## α-quartz SiO2(0001) with 9.7 geminal silanols per nm², after adding 2.8 HCl per nm², one impact of a neutral 50 eV Ar atom, incident along the normal, on a line that passes 1.88 Å from Cl 2.1 Å above the top and 0.48 Å from H 0.6 Å above the top, slab at 0 K, at the moment of the greatest force on the projectile
r2SCAN molecular dynamics results
remark: the total energy wasn't well conserved; one trajectory, not a mean
projectile kinetic energy: 25.53 eV

## pristine TiN(100), one impact of a neutral 25 eV Xe atom, at normal incidence, trajectory 1.08 Å from the outermost N and 1.12 Å from Ti lying 0.2 Å below the top, 0 K substrate, depths referenced to the uppermost host atom, positive downward, negative above it
r2SCAN molecular dynamics results
remark: one trajectory, not a mean
projectile kinetic energy Ek at time 1.3 fs: 25.04 eV
projectile kinetic energy Ek at time 11.6 fs: 25.05 eV
projectile kinetic energy Ek at time 22.3 fs: 24.93 eV
projectile kinetic energy Ek at time 33.1 fs: 23.93 eV
projectile kinetic energy Ek at time 44.4 fs: 19.19 eV
projectile kinetic energy Ek at time 55 fs: 10.19 eV